First-principles data

Rh2S3 (rhodium(III) sulfide) in R-3, No. 148 by r²SCAN → Rh–S nearest-neighbor distance 2.37 angstrom
Cl6 Li1 Pa1 in C2/m, No. 12 by r2SCAN+rVV10 → Li–Cl nearest-neighbor distance 2.54 angstrom, Pa–Cl nearest-neighbor distance 2.54 angstrom
Sr2CaAmO6 in P21/c by r²SCAN → Am–O nearest-neighbor distance 2.05 angstrom, Ca–O nearest-neighbor distance 2.31 angstrom, Sr–O nearest-neighbor distance 2.49 angstrom
O13 Se3 Sr2 V2 in P21/c, No. 14 by r²SCAN → V–O nearest-neighbor distance 1.60 angstrom, Se–O nearest-neighbor distance 1.67 angstrom, Sr–O nearest-neighbor distance 2.50 angstrom
C15H13ClNO2PSe in P-1, No. 2 by r2SCAN+rVV10 → C–H nearest-neighbor distance 1.08 angstrom, C–O nearest-neighbor distance 1.22 angstrom, distance between nearest carbon atoms 1.38 angstrom, C–N nearest-neighbor distance 1.39 angstrom, P–O nearest-neighbor distance 1.62 angstrom, C–Cl nearest-neighbor distance 1.80 angstrom
α-B2O3 in P3121 by r²SCAN → B–O nearest-neighbor distance 1.36 angstrom
N1 Re2 Zr4 in Fd-3m, No. 227 by r²SCAN → Zr–N nearest-neighbor distance 2.32 angstrom, Zr–Re nearest-neighbor distance 2.69 angstrom
La2As in I4/mmm by r2SCAN+rVV10 → distance between nearest lanthanum atoms 3.12 angstrom, La–As nearest-neighbor distance 3.21 angstrom
Co3 Hf4 Rh1 in R-3m, No. 166 by r²SCAN → Hf–Co nearest-neighbor distance 2.72 angstrom, Hf–Rh nearest-neighbor distance 2.78 angstrom
C7H4EuO5P in Pna21, No. 33 by r2SCAN+rVV10 → H–C nearest-neighbor distance 1.08 angstrom, C–O nearest-neighbor distance 1.26 angstrom, distance between nearest carbon atoms 1.38 angstrom, P–O nearest-neighbor distance 1.51 angstrom, Eu–O nearest-neighbor distance 2.29 angstrom
C12H8F12I2N2 in P-1 by r2SCAN+rVV10 → C–H nearest-neighbor distance 1.09 angstrom, C–N nearest-neighbor distance 1.15 angstrom, C–F nearest-neighbor distance 1.34 angstrom, C–I nearest-neighbor distance 2.17 angstrom
HfSiTe (hafnium silicon telluride) in P4/nmm, No. 129 by r2SCAN+rVV10 → distance between nearest silicon atoms 2.58 angstrom, Hf–Si nearest-neighbor distance 2.77 angstrom, Hf–Te nearest-neighbor distance 2.92 angstrom
magnetoplumbite-type lead hexaaluminate by r²SCAN → Al–O nearest-neighbor distance 1.76 angstrom, Pb–O nearest-neighbor distance 2.76 angstrom
In1 Ni2 Sn4 Y4 in C2/m, No. 12 by r²SCAN → Ni–Sn nearest-neighbor distance 2.50 angstrom, In–Sn nearest-neighbor distance 2.99 angstrom, Y–Ni nearest-neighbor distance 2.99 angstrom
Al2 Ni3 Zn1 in P4/mmm, No. 123 by r²SCAN → Ni–Al nearest-neighbor distance 2.45 angstrom, Ni–Zn nearest-neighbor distance 2.50 angstrom
ordered Mg0.2Zn0.8Zr in P4/mmm, No. 123 by r²SCAN → Zr–Zn nearest-neighbor distance 2.88 angstrom, Mg–Zr nearest-neighbor distance 3.03 angstrom